First-principles data

With r2SCAN meta-GGA, we obtain for the Ti2V2CN(1 0 0) surface (No. 12) (10.2 Å slab) a DOS near EF (about ±0.2 eV) of 0.578 states/eV per atom, a spin polarisation in the vicinity of the Fermi level of 4.43 % and a max. atomic spin moment ms of 1.531 μB.
With RPBE, we obtain for a sheet of NbWS4 (Cm) (1 layer) a DOS near EF (about ±0.2 eV) of 0.448 states/eV per atom.
Calculations on rock-salt scandium monobismuthide (No. 225) with vdW-DF-cx yield a DOS near EF (about ±0.2 eV) of 0.195 states/eV per atom and a mean Fermi velocity ⟨vF⟩ of 6.405 10⁵ m/s.
Calculations on the anti-CdI2-type dititanium monoxide(10-10) surface (7.7 Å slab) with DFT-LDA yield a DOS near EF (about ±0.2 eV) of 1.404 states/eV per atom.
With DFT-LDA, we obtain for VWSi4 (No. 65) a DOS near EF (about ±0.2 eV) of 0.329 states/eV per atom.
Calculations on a (0001) film of Al (about 7 Å thick, with Ag for the outermost Al) with DFT (PBEsol) (remark: doubtful) yield a DOS near EF (about ±0.2 eV) of 0.509 states/eV per atom.
With DFT-LDA, we obtain for a (001) film of RhCo (about 8 Å thick ({10-11} on the underlying hexagonal axes), with Ni for the outermost Co) a DOS near EF (about ±0.2 eV) of 1.642 states/eV per atom, a spin polarisation in the vicinity of the Fermi level of -16.08 % and a max. atomic spin moment ms of 1.685 μB.
Calculations on the CoFe(1 1 0) surface (No. 221) (11.6 Å slab) with DFT (PBEsol) (remark: doubtful: the cells may differ in a second way, such as a distortion that only some of them made, so their differences needn't come from the stated change) yield a DOS near EF (about ±0.2 eV) of 2.549 states/eV per atom.
Calculations on Ti3AlN4 (No. 156) with r2SCAN meta-GGA yield a DOS near EF (about ±0.2 eV) of 0.571 states/eV per atom.
With DFT-LDA, we obtain for a (100) surface slab of PtZnAl4 (~9 Å thick, outermost Al replaced by Ga) a DOS near EF (about ±0.2 eV) of 0.368 states/eV per atom.
With DFT (PBEsol), we obtain for the TaWN2(11-20) surface (No. 156) (7.7 Å slab) a DOS near EF (about ±0.2 eV) of 0.426 states/eV per atom.
With DFT (PBE), we obtain for the Heusler MnCo2Si(1 1 0) surface (5.8 Å slab) a DOS near EF (about ±0.2 eV) of 0.805 states/eV per atom, a spin polarisation in the vicinity of the Fermi level of 12.49 % and a max. atomic spin moment ms of 3.232 μB.
Calculations on the Ru3Co(0 0 1) surface (No. 12) (13.7 Å slab) with DFT-LDA yield a DOS near EF (about ±0.2 eV) of 1.352 states/eV per atom, a spin polarisation in the vicinity of the Fermi level of -0.22 % and a max. atomic spin moment ms of 0.628 μB.
With r2SCAN meta-GGA, we obtain for the (110) surface of ScTaMnCo (P4mm) (10.8 Å film) (remark: doubtful) a DOS near EF (about ±0.2 eV) of 0.935 states/eV per atom.
Calculations on a (11-20) surface slab of HfWC (~8 Å thick, outermost Hf replaced by Zr) with DFT (PBEsol) yield a DOS near EF (about ±0.2 eV) of 0.697 states/eV per atom.
Calculations on the GeNiSi(1 1 0) surface (No. 216) (7.9 Å slab) with DFT (PBE) yield a DOS near EF (about ±0.2 eV) of 0.297 states/eV per atom.